DFT results

WC gives the (1 0 0) surface plane of tetragonal ZrTa2 (No. 139) (8.4 Å thick) a work function of 3.01 eV. r2SCAN gives monoclinic Ge2Sc2SeTe4 (No. 8) a computed band gap of 0.74 eV.